Computed values

wurtzite GaN [P63mc]
functional: HSE06
calculated band gap: 3.25 eV
lab value: band gap 3.44 eV (direct)

CoFe2B2 [Cmmm]
functional: r2SCAN, from the optical spectrum
free-carrier plasma frequency ωp: 5.25 eV

SrPd3O6 [Cmmm], temperature: 300
functional: HSE06
HSE06 κph(300 K) along the crystallographic c axis from the Peierls–Boltzmann equation: 52.39 W/(m·K)

SnMgGd [I4/mmm]
functional: r²SCAN
average volume per atom: 26.0 A^3/atom

La2OSe2 [P21/c]
functional: Boltzmann equation in r2SCAN+rVV10
r2SCAN BTE coherent share of κ_lat at room temperature: 8.76 %
lattice thermal conductivity anisotropy ratio κ_max/κ_min at room temperature (BTE, r2SCAN): 1.37
300 K lattice thermal conductivity (LTC) in the lowest-κ direction from r2SCAN Boltzmann transport calculations: 2.10 W/(m·K)
average relative linewidth ⟨Γ/ω⟩ at room temperature from the r2SCAN phonon Boltzmann equation: 1.80 %
direction-averaged lattice contribution to the thermal conductivity at room temperature from Boltzmann transport theory at the r2SCAN level: 2.57 W/(m·K)

BiPrSe2 [R-3m]
functional: r2SCAN+rVV10
formation energy per atom: -1.18 eV/atom

Pt3La2P [Fmmm]
functional: Meep, on r2SCAN
wire grid polariser extinction ratio (ER) at 365 nm: 27.4 dB
transmittance of the wire-grid polarizer at 365 nm: 65 %

Zr3N [R-3c]
functional: r²SCAN
ρ(300 K) for 8 nm × 8 nm wire (r2SCAN, SOC-corrected where applicable): 58.2 micro-ohm cm
Drude relaxation time at room temperature (r2SCAN, with any spin-orbit correction): 7.9 fs
phonon-limited resistivity at 77 K from the Ziman formula (r2SCAN, including any spin-orbit correction): 8.72 micro-ohm cm
bare plasma frequency from the r2SCAN functional, after any correction for spin-orbit effects: 3.08 eV
phonon-limited TCR at room temperature (r2SCAN, including any SOC correction): 0.386 % per K
ratio of worst-direction to best-direction resistivity in r2SCAN, after any SOC correction: 1.66

Cu2BaO2 [I41/amd]
functional: r2SCAN+rVV10
maximum acousto-optic figure of merit M2 for longitudinal waves: 13.66 10⁻¹⁵ s³/kg
maximum n⁷p²/(ρv) for Brillouin scattering: 443 10⁻⁹ m² s/kg
pressure dependence of the mean index of refraction d⟨n⟩/dP: 9.26 10⁻³ per GPa
highest photoelastic stress coefficient: 12.9 per TPa

CdMgSe2 [P-4m2]
functional: phonons at Γ and the response to a field (r2SCAN)
AMSET input static dielectric constant ε0: 8.1
effective polar optical phonon energy: 29 meV

Sn(SCN)2 [P-1]
functional: HSE06 with spin-orbit coupling where it matters, at 300 K
valence-band DOS effective mass md* from HSE06: 2.51 m_0
electron density-of-states effective mass (HSE06): 1.79 m_0

SrAs2S4 [P1]
functional: r²SCAN
magnetic moment per atom: 0.00 Bohr magnetons per atom

Pt2S3 [Cmmm]
functional: r2SCAN+D4
calculated band gap: 0.00 eV

CuHg2AlTe4 [I-4], temperature: 600, bands: hse06, carriers: electrons, doping: 19
functional: AMSET without the carriers' screening of phonons (r2SCAN's bands fitted to HSE06's, with spin-orbit coupling)
AMSET-calculated electron mobility μe at 600 K: 361 cm2/V·s
second-best-axis μn at 600 K computed with AMSET: 359 cm2/V·s
polar optical phonon (POP) fraction of intrinsic electron scattering at 600 K: 96 %
electron POP scattering rate at 600 K (undoped crystal): 47.4 per ps
electron mobility at n = 10¹⁹ cm⁻³ and 600 K (AMSET): 228 cm2/V·s
AMSET n-type conductivity at 600 K for n = 10¹⁹ cm⁻³: 365 S/cm

PdTlF6 [C2/c]
functional: r2SCAN+rVV10
density ρ: 6.41 g/cm^3
atomisation energy per atom: 3.24 eV/atom

Ir3Fe5 [Cmmm]
functional: Meep, on r2SCAN
polarization extinction ratio (PER) of the wire grid at 365 nm: 39.1 dB
wire-grid transmittance T at λ = 365 nm: 65 %

SbTeSe4 [P2/m]
functional: r2SCAN+rVV10, for the best-conducting or the mean polarisation
interband onset energy (interband ε₂ = 1, best-conducting or average polarisation): 0.41 eV

CdH4P2O4 [C2/c]
functional: r2SCAN, of the electrons alone, at long wavelengths
birefringence δ: 0.046
refractive index (RI): 1.652

RbHfSe2 [P-3m1]
functional: r2SCAN+rVV10
magnetic moment per atom: 0.00 Bohr magnetons per atom

CaLi2GeO4 [I-42m]
functional: r²SCAN
density ρ: 3.65 g/cm^3
energy relative to the most stable decomposition products: -15 meV atom⁻¹
atomisation energy per atom: 4.99 eV/atom

VY3O6 [R-3]
functional: r2SCAN+U+rVV10
Γ_4ph/Γ_total of heat-carrying phonons at room temperature (r2SCAN+U, BTE): 2.0 %
phonon mean free path at 50% cumulative lattice thermal conductivity at room temperature (BTE, r2SCAN+U): 28.9 nm

InZnAsS [R3m], temperature: 600, bands: hse06, carriers: holes, doping: 19
functional: phonons at Γ and the response to a field (r2SCAN)
AMSET input static dielectric constant ε0: 12.7
effective polar optical phonon energy: 32 meV

Ca8N5 (110) surface [C2/m]
functional: r²SCAN
E_surf: 0.69 J/m^2

CsAlO2 [Fd-3m], (331) surface
functional: r²SCAN
E_surf: 1.13 J/m^2